Computed values

With r²SCAN+rVV10, we obtain for the reaction O-H* + HfCl4 → O-HfCl3* + HCl at a full inhibitor layer of pinacolborane (bound by HBpin + H* → BC6H12O2* + H2; 3.3 per nm²) on a-HfO2 with a surface OH coverage of 6.7 per nm² (simulation cell cross-section 1.19 nm²) (remark: not checked against measurements; from a constrained structure, not a true saddle; one patch of a glass that a learned potential made; the true top may be higher) a transition-state energy referenced to the reactants at infinite separation of 1.39 eV, a surface reaction barrier starting from the adsorbed state of 1.82 eV and a ΔETS = ETS(with inhibitor) − ETS(without inhibitor), best site on each surface of 3.03 eV.
With transition-state theory on r²SCAN+rVV10, we obtain for the reaction HfCp2Me2 → C12H15Hf* + H* (by C-H scission; HfCp2Me2 = bis(cyclopentadienyl)dimethylhafnium) at a full inhibitor layer of acetylacetone (enol) (bound by Hacac → C5H7O2* + ½ H2; 2.5 per nm²), less one molecule per cell, on bare Ru(0001) surface (supercell area 1.57 nm², p_gas = 10 Pa) (remark: not checked against measurements; with estimated vibrations) an Ea(from adsorbed state, 250 °C) in the Arrhenius rate law of 0.72 eV, a log₁₀ of the Arrhenius prefactor for the surface reaction starting from the adsorbed state, in s⁻¹, at 250 °C of 13.1, a log10 k_fwd (k_fwd in s⁻¹, adsorbed reactant) at 250 °C of 6.1, a lg(k_rev/s⁻¹), T = 250 °C of 4.4 and a base-10 logarithm of the reactive sticking coefficient, 250 °C of -1.2.
With transition-state theory on HSE06-D3(BJ)//r²SCAN+rVV10, we obtain for bis(ethylbenzene)molybdenum adsorbed on OH-passivated 4H-SiC(0001) (one Si–OH bond per topmost Si) (supercell area 0.98 nm², p_gas = 10 Pa) (remark: not checked against measurements; an electron probably moves on adsorption; on the hexagonally stacked one of this polytype's two terraces) a log10 of the equilibrium fractional coverage by the intact molecule at 250 °C, ignoring reactions of -5.9.
Calculations on MoO2Cl2 adsorbed on NH2/H-terminated Si(100)-(2×1) (one of each per dimer, all NH2 on the same side of the dimer row) (simulation cell cross-section 1.18 nm²) with ωB97M-V//r²SCAN+rVV10 (remark: not checked against measurements) yield a molecular E_ads, negative for exothermic adsorption of -1.29 eV.
With transition-state theory on optB88-vdW//r²SCAN+rVV10, we obtain for the reaction MoCl5 → MoCl4* + Cl* at a full inhibitor layer of pyridine (bound by pyridine → C5H4N* + ½ H2; 4.2 per nm²), less one molecule per cell, on bare Pt(111) surface (supercell area 1.67 nm², p_gas = 10 Pa) (remark: not checked against measurements; an unconfirmed saddle; its electronic state is in doubt; the inhibitors move aside, over an unknown barrier; the product can fall back, so it assumes a further step that takes 1 s; with estimated vibrations) a log10 of the site-normalized net reaction rate in s⁻¹ at 250 °C, with competing channels neglected of 1.0, a log10 of the site-normalized net reaction rate in s⁻¹ at 400 °C, with competing channels neglected of -0.6 and a log10 of the site-normalized net reaction rate in s⁻¹ at 550 °C, with competing channels neglected of -2.9.
With transition-state theory on r²SCAN+rVV10, we obtain for the reaction ZnEt2 → ZnEt* + Et* (ZnEt2 = diethylzinc) at a full inhibitor layer of butanethiol (bound by BuSH → C4H9S* + ½ H2; 5.9 per nm²), less one molecule per cell, on bare Mo(110) surface (supercell area 1.54 nm², p_gas = 10 Pa) (remark: not checked against measurements; from a constrained structure, not a true saddle; the product can fall back, so it assumes a further step that takes 1 s; the top may be a constrained point on the way into the layer; with estimated vibrations) a log10 of the site-normalized net reaction rate in s⁻¹ at 150 °C, with competing channels neglected of 1.0, a log10 of the site-normalized net reaction rate in s⁻¹ at 250 °C, with competing channels neglected of 0.8 and a log10 of the site-normalized net reaction rate in s⁻¹ at 350 °C, with competing channels neglected of -0.5.
With transition-state theory on optB88-vdW//r²SCAN+rVV10, we obtain for the reaction Ru(EtCp)2 → C14H17Ru* + H* (by C-H scission, on the surface's metal atoms; Ru(EtCp)2 = bis(ethylcyclopentadienyl)ruthenium) at a full inhibitor layer of 1-octanethiol (bound by OctSH → C8H17S* + ½ H2; 5.6 per nm²), less one molecule per cell, on bare TiN(100) slab (supercell area 1.78 nm², p_gas = 10 Pa) (remark: not checked against measurements; from a constrained structure, not a true saddle; the final products' energy is unknown; the reference layer relaxed to a lower form; with estimated vibrations) a log10 of the site-normalized net reaction rate in s⁻¹ at 150 °C, with competing channels neglected of -27.7, a log10 of the site-normalized net reaction rate in s⁻¹ at 250 °C, with competing channels neglected of -22.6 and a log10 of the site-normalized net reaction rate in s⁻¹ at 350 °C, with competing channels neglected of -19.1.
Calculations on the reaction Ru(tmm)(CO)3 → C7H5O3Ru* + H* (by C-H scission, and then H2O leaves to the gas; Ru(tmm)(CO)3 = tricarbonyl(trimethylenemethane)ruthenium) at a full inhibitor layer of aniline (bound by aniline + OH* → C6H6N* + H2O; 3.6 per nm²), less one molecule per cell, on wurtzite CoO(0001) with 5.7 bridging OH per nm² (a model of cobalt's native oxide) (1.40 nm² cell, gas at 10 Pa) with transition-state theory on r²SCAN+rVV10 (remark: not checked against measurements; an unconfirmed saddle; with estimated vibrations) yield an Ea(from adsorbed state, 250 °C) in the Arrhenius rate law of 0.99 eV, a log₁₀ of the Arrhenius prefactor for the surface reaction starting from the adsorbed state, in s⁻¹, at 250 °C of 11.9, a log10 k_fwd (k_fwd in s⁻¹, adsorbed reactant) at 250 °C of 2.3 and a base-10 logarithm of the reactive sticking coefficient, 250 °C of -11.2.
Calculations on the reaction O-H* + Hf(NEtMe)4 → O-Hf(NEtMe)3* + HNEtMe (Hf(NEtMe)4 = tetrakis(ethylmethylamido)hafnium) on amorphous InGaZnO4 with 6.9 OH per nm² (2.33 nm² cell) with r²SCAN+rVV10 (remark: this method missed its lab check on barriers; one patch of a glass that a learned potential made; other bonds change too; the slab has a lower form) yield a transition-state energy referenced to the reactants at infinite separation of -2.52 eV.
Calculations on the reaction Hf(NMe2)4 → C8H23HfN4* + H* (by C-H scission; Hf(NMe2)4 = tetrakis(dimethylamido)hafnium) at a full inhibitor layer of pentanenitrile (bound by BuCN → C5H8N* + ½ H2; 2.7 per nm²) on bare W(110) (1.48 nm² cell, gas at 10 Pa) with transition-state theory on optB88-vdW//r²SCAN+rVV10 (remark: not checked against measurements; a product has no bond to the surface, and might desorb; assumes that the H is carried off; with estimated vibrations) yield a log10 of the site-normalized net reaction rate in s⁻¹ at 150 °C, with competing channels neglected of -6.2, a log10 of the site-normalized net reaction rate in s⁻¹ at 250 °C, with competing channels neglected of -6.3 and a log10 of the site-normalized net reaction rate in s⁻¹ at 350 °C, with competing channels neglected of -6.3.
Calculations on the reaction C4H9S* + H2 → BuSH + H* at a full inhibitor layer of butanethiol (bound by BuSH + OH* → C4H9S* + H2O; 3.8 per nm²) on model ruthenium native oxide, disordered RuO2 on Ru(0001), OH density 3.8 per nm² (simulation cell cross-section 1.57 nm²) with RPBE//r²SCAN+rVV10 (remark: r2SCAN+rVV10 missed its lab check on layers' densities and losses; a structure isn't fully relaxed; its electronic state is in doubt; one patch of a glass that a learned potential made; other bonds change too) yield an energy change of reaction from isolated reactants to adsorbed products of 0.20 eV and a desorption energy of the gaseous by-product of -0.23 eV.
With transition-state theory on ωB97M-V//r²SCAN+rVV10, we obtain for the reaction [C2H3O2]* + CoCp(CO)2 → [C2H3O2]Co(C5H5)(CO)* + CO (CoCp(CO)2 = dicarbonyl(cyclopentadienyl)cobalt) at a full inhibitor layer of acetic acid (bound by AcOH + OH* → C2H3O2* + H2O; 3.4 per nm²) on amorphous SiO2 with 4.1 OH per nm² (1.45 nm² cell, gas at 10 Pa) (remark: not checked against measurements; an unconfirmed saddle; its electronic state is in doubt; one patch of a glass that a learned potential made; the slab has a lower form; with estimated vibrations) an Ea(from adsorbed state, 250 °C) in the Arrhenius rate law of 1.62 eV, a log10 k_fwd (k_fwd in s⁻¹, adsorbed reactant) at 250 °C of -2.8, a lg(k_rev/s⁻¹), T = 250 °C of 11.3 and a base-10 logarithm of the reactive sticking coefficient, 250 °C of -14.1.
Calculations on the reaction Ru(EtCp)2 → C14H17Ru* + H* (by C-H scission; Ru(EtCp)2 = bis(ethylcyclopentadienyl)ruthenium) at a full inhibitor layer of pyridine (bound by pyridine → C5H4N* + H*; 2.0 per nm²), less one molecule per cell, on amorphous MoO3 with 4.1 OH per nm² (a model of molybdenum's native oxide) (1.46 nm² cell) with r²SCAN+rVV10 (remark: an unconfirmed saddle; its electronic state is in doubt; one patch of a glass that a learned potential made) yield a H–O distance between the reacting atoms in the transition state of 1.22 Å, a C–Mo distance between the reacting atoms in the transition state of 2.43 Å, a C–H distance between the reacting atoms in the transition state of 1.37 Å and an O–Mo distance between the reacting atoms in the transition state of 2.10 Å.
Calculations on H2 adsorbed on β-Si3N4(0001) with 6.0 OH and 6.0 NH per nm², carrying the product of O-H* + Mo(MeCp)(CO)2(NO) → O-Mo(CO)2(NO)* + MeCpH (simulation cell cross-section 1.50 nm²) with r²SCAN+rVV10 (remark: the precursor's own reaction is doubtful; the slab has a lower form) yield a Δμ per cell on adsorption (positive for positive end outward) of 0.31 e Å, a ZPVE contribution to the adsorption energy of 0.16 eV and an entropy of adsorption in the harmonic approximation at 250 °C and 1 bar of -119 J/(mol K).
With transition-state theory on optB88-vdW//r²SCAN+rVV10, we obtain for the reaction C3H9Si* → CH3* + C2H6Si* at a full inhibitor layer of (dimethylamino)trimethylsilane (bound by SiMe3(NMe2) → SiC3H9* + C2H6N*; 1.3 per nm²) on clean TiSi2(001) with the C54 structure (simulation cell cross-section 1.57 nm²) (remark: r2SCAN+rVV10 missed its lab check on layers' densities and losses; the products may lie far above their lowest places; the slab has a lower form; with estimated vibrations) a lg(k_rev/s⁻¹), T = 250 °C of 8.2.
With HSE06-D3(BJ)//r²SCAN+rVV10, we obtain for the reaction Ru(acac)2(CO)2 → RuC12H14O6* (in which its C bonds to the surface's O; Ru(acac)2(CO)2 = bis(acetylacetonato)dicarbonylruthenium) on hydroxylated m-ZrO2(-111) with 4.5 × 10¹⁴ bridging OH/cm² (simulation cell cross-section 1.33 nm²) (remark: not checked against measurements) an energy change of reaction from isolated reactants to adsorbed products of -1.97 eV.